First-principles data

According to Boltzmann equation in r2SCAN, In18O19 (space group Imm2, no. 44) (temperature: 300) has an average relative linewidth ⟨Γ/ω⟩ at room temperature from the r2SCAN phonon Boltzmann equation of 5.22 % and a relative coherence contribution to the lattice thermal conductivity at room temperature (BTE, r2SCAN) of 26.37 %.
At the Boltzmann equation in r2SCAN+rVV10 level, CaGd2ThAs4 (space group R-3m, no. 166) (temperature: 300) shows an average relative linewidth ⟨Γ/ω⟩ at room temperature from the r2SCAN phonon Boltzmann equation of 0.58 % and a relative coherence contribution to the lattice thermal conductivity at room temperature (BTE, r2SCAN) of 1.41 %.
At the Boltzmann equation in r2SCAN level, ZnThN2 (space group R-3m, no. 166) (temperature: 300) shows an average relative linewidth ⟨Γ/ω⟩ at room temperature from the r2SCAN phonon Boltzmann equation of 1.54 % and a relative coherence contribution to the lattice thermal conductivity at room temperature (BTE, r2SCAN) of 0.52 %.
According to Boltzmann equation in r2SCAN, MnGeP2 (space group I-42d) (temperature: 300) has an average relative linewidth ⟨Γ/ω⟩ at room temperature from the r2SCAN phonon Boltzmann equation of 0.79 % and a relative coherence contribution to the lattice thermal conductivity at room temperature (BTE, r2SCAN) of 1.22 %.
At the Boltzmann equation in r2SCAN level, KNa8V3O3S9 (space group Cc, no. 9) (temperature: 300) shows an average relative linewidth ⟨Γ/ω⟩ at room temperature from the r2SCAN phonon Boltzmann equation of 7.30 % and a relative coherence contribution to the lattice thermal conductivity at room temperature (BTE, r2SCAN) of 38.73 %.
At the Boltzmann equation in r2SCAN level, Ta2V4O9 (space group P-3c1) (temperature: 300) shows an average relative linewidth ⟨Γ/ω⟩ at room temperature from the r2SCAN phonon Boltzmann equation of 1.12 % and a relative coherence contribution to the lattice thermal conductivity at room temperature (BTE, r2SCAN) of 2.61 %.
At the Boltzmann equation in r2SCAN level, K4Ag2InAlAs4 (space group C2/m, no. 12) (temperature: 300) shows an average relative linewidth ⟨Γ/ω⟩ at room temperature from the r2SCAN phonon Boltzmann equation of 10.70 %.
According to Boltzmann equation in r2SCAN, Rb8AuIn11 (space group R-3c, no. 167) has an average relative linewidth ⟨Γ/ω⟩ at room temperature from the r2SCAN phonon Boltzmann equation of 22.00 %.